Computed values

r2SCAN-D4/SMD//B3LYP-D4 predicts that the aqueous cleavage of the Sn-O bond of Sn(CH3)(OH)2-OSn(OH)2CH3 (a cluster model of a tin-oxo resist) by water (3 further explicit waters, in pure water, hydrolysis) (remark: this method missed its lab check; the change with temperature is unreliable; the metal has fewer neighbors than in many solids, so may react far more easily than its film; the metal may hold too few waters; ωB97M-V's barriers on metals are below measured ones; forms with a further bridge, which can be much lower, were left out) has a lg(k/s⁻¹) per bond from Eyring theory in pure H2O at 80 °C of 10.2 and a lg(k/s⁻¹) per bond from Eyring theory in pure H2O at 160 °C of 10.7.

ωB97M-V/C-PCM//B3LYP-D4 gives the reaction of the HF2⁻ anion with SiH2(GeH3)–GeH3 (model compound for SiGe) that cleaves the Si–Ge linkage in water (no further explicit waters, etchant at 1 mol/L, associative path) (remark: this method missed its lab check; the change with temperature is unreliable; with so few waters the barrier may be far off; ωB97M-V's barriers for Ge and SiGe are far above those from measured etch rates) a base-10 logarithm of the per-bond Eyring rate in s⁻¹ at 80 °C and an etchant concentration of 1 mol L⁻¹ of 3.1.

LC-ωPBE-D3(BJ)/SMD//B3LYP-D4 gives Si-O bond scission in Si(OSiH3)(CH3)2-OSiH3 (low-k SiCOH cluster model) by aqueous F⁻ in the presence of NH4⁺ (3 further explicit waters, etchant at 1 mol/L, its parts already together, associative path) (remark: this method missed its lab check; the change with temperature is unreliable) a log10 of the per-bond transition state theory rate in s⁻¹ at 80 °C with 1 M preformed etchant complex of -1.3.

LC-ωPBE-D3(BJ)/SMD//B3LYP-D4 predicts that aqueous acid attack by H3O⁺ on cluster-modeled MoO3 (MoO2(OH)-OMoO2OH) with hydrolytic Mo-O bond rupture (no further explicit waters, etchant at 1 mol/L, hydrolysis) (remark: this method missed its lab check; the change with temperature is unreliable; rough, as its top isn't a saddle; the metal has fewer neighbors than in many solids, so may react far more easily than its film; the metal may hold too few waters; with so few waters the barrier may be far off; ωB97M-V's barriers on metals are below measured ones; forms with a further bridge, which can be much lower, were left out) has a base-10 logarithm of the per-bond Eyring rate in s⁻¹ at 80 °C and an etchant concentration of 1 mol L⁻¹ of 5.8 and a base-10 logarithm of the per-bond Eyring rate in s⁻¹ at 160 °C and an etchant concentration of 1 mol L⁻¹ of 5.8.

LC-ωPBE-D3(BJ)/SMD//B3LYP-D4 predicts that the aqueous reaction Si(NH2)(OH)2-N(SiH3)2 + HF + HCl (Si–N cleavage, silicon nitride cluster model) (3 further explicit waters, etchant at 1 mol/L, its parts already together, associative path) (remark: this method missed its lab check; the change with temperature is unreliable; probably overstates the barrier, as another protonated group would leave first; ωB97M-V's Si-N barriers are far below those from measured etch rates) has a log10 of the per-bond transition state theory rate in s⁻¹ at 80 °C with 1 M preformed etchant complex of 9.8.

r2SCAN-D4/SMD//B3LYP-D4 gives the aqueous cleavage of the Si-H bond of Si(OSiH3)(SiH3)2-H (a cluster model of silicon's native oxide) by HF with H3O⁺ (3 further explicit waters, etchant at 1 mol/L, its parts already together, associative path) (remark: this method missed its lab check; the change with temperature is unreliable) a log10 of the per-bond transition state theory rate in s⁻¹ at 80 °C with 1 M preformed etchant complex of 0.8.

PBE0-D3(BJ)/SMD//B3LYP-D4 gives the aqueous cleavage of the In-O bond of In(OH)2(H2O)-OGa(OH)2(H2O) (a cluster model of an oxide of In, Ga, Zn or Sn, such as IGZO or ITO) by H2O2 (keeping its O-O bond) (3 further explicit waters, etchant at 1 mol/L, a path on which the metal first binds the new group) (remark: this method missed its lab check; the metal has fewer neighbors than in many solids, so may react far more easily than its film; the metal may hold too few waters; ωB97M-V's barriers on metals are below measured ones; forms with a further bridge, which can be much lower, were left out) a base-10 logarithm of the per-bond Eyring rate in s⁻¹ at 25 °C and an etchant concentration of 1 mol L⁻¹ of 5.1.

r2SCAN-D4/SMD//B3LYP-D4 gives the Ge-Ge bond oxidation of Ge(OH)3-GeH3 (germanium cluster model) by H2O2 with HCl in aqueous solution (3 further explicit waters, etchant at 1 mol/L, its parts already together, multistep oxidation) (remark: this method missed its lab check; the change with temperature is unreliable; a lower path may exist; ωB97M-V's barriers for Ge and SiGe are far above those from measured etch rates) a log10 of the per-bond transition state theory rate in s⁻¹ at 80 °C with 1 M preformed etchant complex of -0.1.

ωB97M-V/C-PCM//B3LYP-D4 gives the nucleophilic cleavage by F⁻ of the Si–N bond in the Si(NH2)F2-N(SiH3)2 cluster model of Si3N4 in aqueous media (3 further explicit waters, etchant at 1 mol/L, associative path) (remark: this method missed its lab check; probably overstates the barrier, as another protonated group would leave first; ωB97M-V's Si-N barriers are far below those from measured etch rates) a base-10 logarithm of the per-bond Eyring rate in s⁻¹ at 25 °C and an etchant concentration of 1 mol L⁻¹ of -0.2.

r2SCAN-D4/SMD//B3LYP-D4 gives the Al-P bond-breaking step in wet etching of AlP (modeled by the AlCl2(H2O)-PH2 cluster) by liquid water (3 further explicit waters, in pure water, hydrolysis) (remark: this method missed its lab check; the change with temperature is unreliable; the metal has fewer neighbors than in many solids, so may react far more easily than its film; the metal may hold too few waters; ωB97M-V's barriers on metals are below measured ones) a lg(k/s⁻¹) per bond from Eyring theory in pure H2O at 80 °C of 9.4 and a lg(k/s⁻¹) per bond from Eyring theory in pure H2O at 160 °C of 9.3.

LC-ωPBE-D3(BJ)/SMD//B3LYP-D4 predicts that the attack by the O atom of aqueous NH2OH on MoO3 (modeled by the MoO2(OH)-OMoO2OH cluster) with rupture of the Mo–O bond (3 further explicit waters, etchant at 1 mol/L, a path on which the metal first binds the new group) (remark: this method missed its lab check; the change with temperature is unreliable; the metal has fewer neighbors than in many solids, so may react far more easily than its film; the metal may hold too few waters; ωB97M-V's barriers on metals are below measured ones; forms with a further bridge, which can be much lower, were left out) has a base-10 logarithm of the per-bond Eyring rate in s⁻¹ at 80 °C and an etchant concentration of 1 mol L⁻¹ of 7.5.

PBE0-D3(BJ)/SMD//B3LYP-D4 gives aqueous In-O scission with F⁻ as the etching species (InCl2(H2O)-OIn(OH)2(H2O) cluster for In2O3) (3 further explicit waters, etchant at 1 mol/L, a path on which the metal first binds the new group) (remark: this method missed its lab check; the change with temperature is unreliable; the metal has fewer neighbors than in many solids, so may react far more easily than its film; the metal may hold too few waters; ωB97M-V's barriers on metals are below measured ones; forms with a further bridge, which can be much lower, were left out) a base-10 logarithm of the per-bond Eyring rate in s⁻¹ at 80 °C and an etchant concentration of 1 mol L⁻¹ of 7.4.

r2SCAN-D4/SMD//B3LYP-D4 gives the aqueous cleavage of the Si-O bond of Si(OH)2-O in the ring Si(OH)2O(SiH2O)4 (a cluster model of SiO2) by HF with H3PO4 (3 further explicit waters, etchant at 1 mol/L, its parts already together, associative path) (remark: this method missed its lab check; the change with temperature is unreliable) a log10 of the per-bond transition state theory rate in s⁻¹ at 80 °C with 1 M preformed etchant complex of 5.7 and a log10 of the per-bond transition state theory rate in s⁻¹ at 160 °C with 1 M preformed etchant complex of 5.0.

ωB97M-V/C-PCM//B3LYP-D4 predicts that the HF/H3O⁺ etching of the Si-H bond of the Si(GeH3)3-H cluster (model for SiGe) in water (3 further explicit waters, etchant at 1 mol/L, its parts already together, direct path with no adduct) (remark: this method missed its lab check; the change with temperature is unreliable) has a log10 of the per-bond transition state theory rate in s⁻¹ at 80 °C with 1 M preformed etchant complex of -7.6.

PBE0-D3(BJ)/SMD//B3LYP-D4 gives the reaction in which OH⁻ cleaves the B–O bond of the borosilicate glass model fragment B(OH)2-OSi(OH)3 in an aqueous medium (4 further explicit waters, etchant at 1 mol/L, associative path) (remark: this method missed its lab check; the change with temperature is unreliable) a base-10 logarithm of the per-bond Eyring rate in s⁻¹ at 80 °C and an etchant concentration of 1 mol L⁻¹ of 6.5.

LC-ωPBE-D3(BJ)/SMD//B3LYP-D4 gives the aqueous reaction of HF2⁻ and NH4⁺ with Si(NH2)(OH)2-N(SiH3)2 (a model cluster for Si3N4) that breaks the Si–N bond (3 further explicit waters, etchant at 1 mol/L, its parts already together, associative path) (remark: this method missed its lab check; the change with temperature is unreliable; probably overstates the barrier, as another protonated group would leave first; ωB97M-V's Si-N barriers are far below those from measured etch rates) a log10 of the per-bond transition state theory rate in s⁻¹ at 80 °C with 1 M preformed etchant complex of 7.0.

LC-ωPBE-D3(BJ)/SMD//B3LYP-D4 gives the aqueous reaction in which HF breaks the Sn-O bond of the Sn(CH3)2(OH)-OSn(OH)2CH3 cluster (a model for a tin-oxo metal oxide resist) (3 further explicit waters, etchant at 1 mol/L, a path on which the metal first binds the new group) (remark: this method missed its lab check; the change with temperature is unreliable; the metal has fewer neighbors than in many solids, so may react far more easily than its film; the metal may hold too few waters; ωB97M-V's barriers on metals are below measured ones; forms with a further bridge, which can be much lower, were left out) a base-10 logarithm of the per-bond Eyring rate in s⁻¹ at 80 °C and an etchant concentration of 1 mol L⁻¹ of 8.9.

r2SCAN-D4/SMD//B3LYP-D4 gives the reaction in water in which H2O2, acting with HF, oxidizes the Ge–Si bond of Ge(SiH3)3-SiH3 (a molecular model of SiGe) (3 further explicit waters, etchant at 1 mol/L, its parts already together, multistep oxidation) (remark: this method missed its lab check; the change with temperature is unreliable; ωB97M-V's barriers for Ge and SiGe are far above those from measured etch rates) a log10 of the per-bond transition state theory rate in s⁻¹ at 80 °C with 1 M preformed etchant complex of -2.4.

LC-ωPBE-D3(BJ)/SMD//B3LYP-D4 predicts that the wet-etch reaction in which HF in water breaks the Si-Si bond of silicon modeled as a Si(SiH3)(OH)2-SiH3 cluster (no further explicit waters, etchant at 1 mol/L, direct path with no adduct) (remark: this method missed its lab check; the change with temperature is unreliable) has a base-10 logarithm of the per-bond Eyring rate in s⁻¹ at 80 °C and an etchant concentration of 1 mol L⁻¹ of -11.3.

ωB97M-V/C-PCM//B3LYP-D4 predicts that the aqueous cleavage of the Ge-O bond of GeH3-OH by F⁻ (3 further explicit waters, etchant at 1 mol/L, associative path) (remark: this method missed its lab check; the change with temperature is unreliable; rough, as its top isn't a saddle) has a base-10 logarithm of the per-bond Eyring rate in s⁻¹ at 80 °C and an etchant concentration of 1 mol L⁻¹ of -2.5.

ωB97M-V/C-PCM//B3LYP-D4 predicts that the oxalic-acid wet-etch step that breaks the Zn-O bond of Zn(OH)(H2O)2-OGa(OH)2(H2O) in water (cluster model of an IGZO- or ITO-type oxide of In, Ga, Zn or Sn) (3 further explicit waters, etchant at 1 mol/L, a path on which the metal first binds the new group) (remark: this method missed its lab check; the change with temperature is unreliable; the metal has fewer neighbors than in many solids, so may react far more easily than its film; the metal may hold too few waters; ωB97M-V's barriers on metals are below measured ones; forms with a further bridge, which can be much lower, were left out) has a base-10 logarithm of the per-bond Eyring rate in s⁻¹ at 80 °C and an etchant concentration of 1 mol L⁻¹ of 6.3.

r2SCAN-D4/SMD//B3LYP-D4 predicts that the aqueous cleavage of the Si-Si bond of Si(SiH3)(OH)2-SiH3 (a cluster model of silicon) by F⁻ (4 further explicit waters, etchant at 1 mol/L, associative path) (remark: this method missed its lab check; the change with temperature is unreliable) has a base-10 logarithm of the per-bond Eyring rate in s⁻¹ at 80 °C and an etchant concentration of 1 mol L⁻¹ of 5.6.

ωB97M-V/C-PCM//B3LYP-D4 predicts that the cleavage of the Zr–O bond by H2O2 (O–O bond retained) in water for the Zr(OH)F2-OZr(OH)3 cluster model of ZrO2 (3 further explicit waters, etchant at 1 mol/L, a path on which the metal first binds the new group) (remark: this method missed its lab check; the change with temperature is unreliable; the metal has fewer neighbors than in many solids, so may react far more easily than its film; the metal may hold too few waters; ωB97M-V's barriers on metals are below measured ones; forms with a further bridge, which can be much lower, were left out) has a base-10 logarithm of the per-bond Eyring rate in s⁻¹ at 80 °C and an etchant concentration of 1 mol L⁻¹ of 1.0.

ωB97M-V/C-PCM//B3LYP-D4 gives the aqueous cleavage of the Si-N bond of Si(SiH3)3-NHSiH3 (a cluster model of silicon-rich nitride) by acid hydrolysis with H3O⁺ (3 further explicit waters, etchant at 1 mol/L, associative path) (remark: this method missed its lab check; the change with temperature is unreliable; rough, as its top isn't a saddle; ωB97M-V's Si-N barriers are far below those from measured etch rates) a base-10 logarithm of the per-bond Eyring rate in s⁻¹ at 80 °C and an etchant concentration of 1 mol L⁻¹ of 5.2 and a base-10 logarithm of the per-bond Eyring rate in s⁻¹ at 160 °C and an etchant concentration of 1 mol L⁻¹ of 5.2.